| formula | case | method | remark | abs. face-to-face vacuum-level offset [eV] |
|---|---|---|---|---|
| free-standing ZrO₂ slab (parent phase: antipolar orthorhombic Pbca, orientation: (100), cation layers: 6) | indexed with a = 10.1 Å, b = 5.3 Å, c = 5.1 Å, coverage of 1 HCl per 27 Å² on each surface | r²SCAN on r²SCAN+rVV10 geometries | not checked against measurements; sensitive to the arrangement of H | 0.00 |
| free-standing (1̄11) slab of monoclinic (P21/c) HfO₂ with 8 cation layers | after adsorption of 4 H₂O per 44 Å² on each of the two surfaces | LDA on r²SCAN+rVV10 geometries | not checked against measurements; some molecules are loosely bound and turn easily; sensitive to the arrangement of H | 0.00 |